Calculated properties

According to r2SCAN ΔSCF on r2SCAN+rVV10 geometries, a Y atom (in Cl3H2HfO2Y; bonded to 2 O, and to 4 O of the surface) of the adsorbed product of the step Y-O-H* + HfCl4 → Y-O-HfCl3* + HCl (earlier: YCp3 binds at O-H and loses Cp as CpH, then H2O replaces the grafted group's Cp with OH, releasing CpH (twice)) on (101) surface of α-cristobalite SiO₂ with a single-silanol density of 4.9 nm⁻² (at a coverage of 0.61/nm²) (remark: its lab check passed, but had no case like this; one OH had gained or lost an atom beforehand, which the equation doesn't show; its calibration, in a metal, may not carry over; the product may have lower forms; less sure for a transition metal in a compound) has an Y 3d5/2 binding energy (referenced to the vacuum level of the adsorbate-free surface, calibrated to one measured line) of 163.51 eV.
At the HSE06 ΔSCF on r2SCAN+rVV10 geometries level, a surface Y atom (bonded to 5 O; 1.2 Å below the surface's top heavy atom; one of 3 alike) of hydroxylated bixbyite Y₂O₃(111) substrate with 3.1 × 10¹⁴ bridging OH groups/cm² (remark: its lab check passed, but had no case like this; its calibration, in a metal, may not carry over; less sure for a transition metal in a compound) shows an E_B(Y 3d5/2) (E_vac = 0, calibrated to one experimental line) of 160.13 eV.
According to RPBE ΔSCF on r2SCAN+rVV10 geometries, a Y atom (bonded to 6 N and 3 C) of gaseous tris(N,N'-diisopropylformamidinato)yttrium (Y(iPr-fmd)3) (isolated molecule) (remark: its lab check passed, but lacked some of these elements; its calibration, in a metal, may not carry over; less sure for a transition metal in a compound) has an E_B(Y 3d5/2) (E_vac = 0, calibrated to one experimental line) of 162.09 eV.